Simulation summary

[r2SCAN meta-GGA] LiLa(CN2)2 [No. 140]: electronic part of the relative permittivity (ε_el) = 4.14, frequency of the lowest Γ-point optical mode = 97 1/cm, maximum zone-center phonon frequency with LO-TO splitting = 2229 1/cm